DFT results

- RbMgAlCl$_{6}$ in P-31c, trigonal: HSE06 calculated E$_{g}$ (direct) 6.59 eV, calculated band gap in the presence of spin-orbit coupling 6.52 eV
- PbThI$_{6}$ in P-31c, trigonal: r2SCAN+rVV10 shifted to the HSE06 gap refractive index at 589 nm (E ⊥ c) 2.49, index of refraction for c-polarized light (589 nm) 2.52
- Bi$_{17}$W$_{3}$O$_{34}$ in P1, triclinic: HSE06 calculated band gap E$_{g}$ 1.3 eV
- CoIr$_{3}$ in Pmm2, orthorhombic: r2SCAN free-carrier plasma frequency 6.21 eV, Fermi velocity v$_{F}$ (rms) 5.13 ×10⁵ m/s, ρ·λ 7.04 ×10⁻¹⁶ Ω m², ω$_{p}$,min 5.74 eV, ħω_p (max) 7.03 eV, figure of merit ρλ along the optimal transport axis 5.94 ×10⁻¹⁶ Ω m²